- solid Nb(NMe2)4Cl, molecular crystal, sp. gr. P21/c, Z(primitive) = 4, assumed isotypic with the Ta analogue: rev-vdW-DF2 (remark: this method missed its lab check on differences between like compounds; this functional's sublimation energies depend on the pseudopotentials) static sublimation energy without vibrational contributions 104.3 kJ mol⁻¹, sublimation enthalpy at 298 K from the static energy with a −2RT correction 99.4 kJ mol⁻¹, cohesive energy of the crystal relative to unrelaxed molecules 108.4 kJ mol⁻¹, conformational energy change from the in-crystal to the relaxed gas-phase geometry -4.1 kJ mol⁻¹
- single copper solute atom on a substitutional site 2.2 Å below the (111) surface of iridium: BEEF-vdW on rescaled rev-vdW-DF2 geometries (remark: the same calculation in rev-vdW-DF2 missed its lab check on pure metals) E_sub (Cu replacing Ir, solid Cu and Ir as references) 0.33 eV, E_segr from a like site at 4.4 Å depth to this site (negative if exothermic) -0.30 eV
- single Ru adatom on the Co(0001) surface whose outermost layer is one-quarter Cr: RPBE (remark: not checked against measurements; functionals disagree on its spin; the added element's arrangement is assumed) lowest-barrier direction's hop activation energy 0.177 eV
- initially bare bixbyite In2O3(111), after replacing 0.6 O per nm² by 2 Cl each, reaction O(surface) + 2 HCl(g) → 2 Cl(surface) + H2O(g), 1.78 nm² cell: rev-vdW-DF2//r2SCAN+rVV10 (remark: not checked against measurements) mean reaction energy between zero coverage and this coverage -2.84 eV
- single gas-phase pair of neutral K and Te atoms, spin treatment: unrestricted, state: lowest found: scalar-relativistic r2SCAN ⟨S²⟩ at 0.25 Å 1.51, ⟨S²⟩ at 0.3 Å 3.75, ⟨S²⟩ at 0.35 Å 3.75, ⟨S²⟩ at 0.4 Å 0.76, ⟨S²⟩ at 0.45 Å 0.76, ⟨S²⟩ at 0.5 Å 3.76
- zinc-blende GaAs (space group F-43m), interstitial Zn: DD-RSH-CAM (remark: a lower state may be missing; this method missed its lab check) highest stable charge state 2 e, minimum stable charge q_min 0.00 e
- β-Ga₂O₃, oxygen divacancy, O sites with 3 Ga ligands, mean bond length 1.87 Å, and 3 Ga ligands, mean bond length 1.87 Å, net spin moment 1 μB when the charge is +1 and 0 μB when it is 0, metastable geometry at charge +1: HSE06 (remark: one charge is never the lowest (negative U); the carrier changes its orbital on the way; the host also self-traps holes; from an extrapolated curve; such barriers missed their lab check, and real ones can be far lower) classical hole capture barrier at charge 0 from the configuration coordinate diagram 0.11 eV
- the gas-phase ion-pair formation e⁻ + pyridine → C5H4N⁺ (SMILES [c]1ccncc1) + H⁻ + e⁻: CCSD(T)//ωB97X-D3(BJ) (remark: not checked against measurements) thermochemical onset at 0 K 12.50 eV
- bare Rh(111), surface Rh atom (bonded to 9 Rh, and to Cl and Al of the adsorbate; 0.1 Å above the adsorbate-free surface's top heavy atom) beside intact adsorbed AlMeCl2, coverage 1.01 per nm²: r2SCAN on r2SCAN+rVV10 geometries Bader atomic charge q(Rh) in the electronic ground state 0.02 e, Bader charge of Rh with the core hole (hole charge included) -0.09 e
- the reaction RuF5* + SiI3* → RuF4* + SiFI3* on Ru/Si-terminated CsCl-type RuSi(110): r2SCAN+rVV10//rev-vdW-DF2 (remark: the same calculation in rev-vdW-DF2 missed its lab check; only an estimate, as no saddle converged; further bonds break past the saddle) activation energy relative to the separately adsorbed reactants 0.72 eV
- Zn-substituted m-phase Hf₀.₅Zr₀.₅O₂ (P21/c) with a Zn cation fraction of 3.12% and a compensating O-vacancy fraction of 1.56%, epitaxially strained to the (111) plane of the polar phase at -2% biaxial strain, in its own lowest-energy orientation, single Zr₁₆Hf₁₅ZnO₆₃ SQS: r2SCAN+rVV10 (remark: the monoclinic phase is strongly distorted) average AIM (Bader) charge of Zn 1.37 e, average AIM (Bader) charge of Hf 2.72 e, average AIM (Bader) charge of Zr 2.69 e, average AIM (Bader) charge of O -1.35 e
- Ta₂O₅ glass, from 5 simulation cells, each containing 105 atoms: r2SCAN+rVV10 (remark: a learned potential made the glass) density 7.72 g/cm³
- 4H-SiC (space group P6₃mc), C interstitial paired with an Al atom occupying a Si lattice site, 4H polytype, charge 0, spin 1/2, on the quasi-cubic site of Si, about Cs symmetry, nucleus: C with 3 Si at 1.85 to 1.86 Å and 1 Al at 1.94 Å, 2.84 Å from the atom with the most spin, mean of 2 alike: PBEsol on HSE06 geometries ¹³C isotropic hyperfine parameter a_iso 12.9 MHz, anisotropic ¹³C HFC A_aniso (A∥ = A_iso + 2A_aniso) 1.37 MHz, Voronoi spin population of the atom 0.013 electrons
- an isolated pair of neutral N and Tl atoms, lowest electronic state found, relative to the separate atoms: scalar-relativistic ωB97M-V (remark: not checked against measurements) interatomic potential at 0.5 Å 902.3 eV, interatomic potential at 0.6 Å 501.9 eV, interatomic potential at 0.7 Å 288.7 eV
- Si₂H₆(ads) → SiH₃SiH₂(ads) + H(ads) on MoSi₂(112) (tetragonal, Si termination, O precoverage 12.1 nm⁻²), surface cell area 1.24 nm²: harmonic transition-state theory on RPBE//rev-vdW-DF2 (remark: the layer has a lower arrangement that the search missed; the surface itself rearranges; may include a further rebuilding of the surface) log10 of the reactive sticking coefficient at 300 °C, neglecting site blocking by the layer -14.6
- gaseous Mo(MeCp)(CO)(NO), name: carbonyl(methylcyclopentadienyl)(nitrosyl)molybdenum: binary-encounter-Bethe (BEB) theory on Hartree-Fock orbitals with an ωB97M-V threshold (remark: not checked against measurements; its ionization threshold is unsure; Hartree-Fock's electronic state may differ from DFT's) Maxwellian-averaged ionization rate coefficient at an electron temperature of 2 eV 1.3e-15 m³/s, Maxwellian-averaged ionization rate coefficient at an electron temperature of 3 eV 7.5e-15 m³/s, Maxwellian-averaged ionization rate coefficient at an electron temperature of 5 eV 3.7e-14 m³/s, Maxwellian-averaged ionization rate coefficient at an electron temperature of 10 eV 1.7e-13 m³/s
- amorphous In-Ga-Zn oxide (In:Ga:Zn = 1:1:2), Zn atom (bonded to 4 O; 2.58 Å from the defect) at interstitial H (charge -1; as a hydroxyl; nearest metals Zn at 2.4 Å, Zn at 2.5 Å, Zn at 2.6 Å, In at 2.8 Å and Zn at 3.1 Å): r²SCAN (remark: not checked against measurements; a learned potential made the glass; it may ionize in a larger cell; metals trap two of the electrons, and in HSE06 such forms are almost never as stable as charge +1; without the cell's charged background, about 0.2 eV higher per unit of positive charge; with the core hole its sign may differ) initial-state ΔBE(Zn 1s) vs. the Zn mean in the defect-free film 0.17 eV, Zn 1s BE shift (initial state only, same atom, defective minus pristine) -0.15 eV
- AlH₃Cl* → AlH₃* + Cl* on Ru(0001): harmonic transition-state theory on RPBE//rev-vdW-DF2 (remark: DFT didn't follow the whole path) log10(k_1/s⁻¹), forward step, T = 200 °C 1.7, log10(k_1/s⁻¹), forward step, T = 300 °C 3.6, log10(k_1/s⁻¹), forward step, T = 400 °C 4.9, log10 of the reverse rate constant in s⁻¹ at 300 °C, per site at unit coverages 9.7
- thermal ALD of Mo on Mo(110) from Mo(C6H6)2, then HCOOH, doses: 10 Pa for 2 s then 100 Pa for 10 s, with 5 s purges: a mean-field microkinetic model on RPBE//rev-vdW-DF2 (worse than guessing on published processes) (remark: this model missed its lab check; the model has no sink for the precursor's carbon, so any that stays limits growth; saturation is unsure, as dense layers rebuild the surface; unlimited, CVD-like growth from an endless supply of gas, with solid Mo2C favoured; the precursor alone deposits more if its residues can form a compound) net Mo deposition per ALD cycle at 400 °C 38 atoms/nm²
- the aqueous cleavage of the Si-O bond of Si(OH)3-OAs(OH)2 (a cluster model of arsenic-doped oxide) by HF with H3O⁺, 3 further explicit waters, etchant at 1 mol/L, its parts already together, associative path: ωB97M-V/C-PCM//B3LYP-D4 (remark: this method missed its lab check) ΔG_TS4 relative to the sum of the isolated reactants (Si-O scission, T = 25 °C) 17.4 kJ mol⁻¹, product-complex free energy at 25 °C, referenced to the free reactants -8.9 kJ mol⁻¹
- [Ni(HPO₄)(H₂O)₅](aq), octahedral, triplet, ligand bound by 1 phosphoryl O, protonated at phosphoryl O; ligand, in any protonation state: phosphate: B3LYP-D4/C-PCM with no outer waters bond length from Ni to the ligand's phosphoryl O 2.031 Å, distance from Ni to the nearest coordinated water oxygen 2.100 angstrom, maximum Ni–O distance to coordinated water 2.116 angstrom
- alpha-Al2O3 (space group R-3c), Se on O's site, net spin 0 μB at charge +2 and 1 μB at charge +1: HISS (remark: one charge is never the lowest (negative U); this method missed its lab check) (+/2+) charge transition level above the VBM 2.99 eV, (+/2+) charge transition level below the CBM 6.45 eV
- zinc-blende Ge₀.₅Si₀.₅, Cd atom occupying a Si lattice site: r2SCAN with HSE06 band edges (remark: a charge may not be stable) (2−/−) charge transition level above the VBM 0.81 eV, (2−/−) charge transition level below the CBM 0.28 eV
- dual cation-doped m-ZrO₂ (P21/c) with La on 12.5% and Ge on 6.25% of cation sites and charge-compensating vacancies on 3.12% of O sites, zero external stress, random alloy modelled by one Zr₂₆La₄Ge₂O₆₂ SQS: HSE06 (remark: the monoclinic phase is strongly distorted) mean strain-clamped static permittivity, electronic plus ionic 22.7, lowest principal clamped static permittivity ε^S 18.6, intermediate principal value of the clamped static dielectric tensor 23.3, ε_max^S (static, largest principal value) 26.1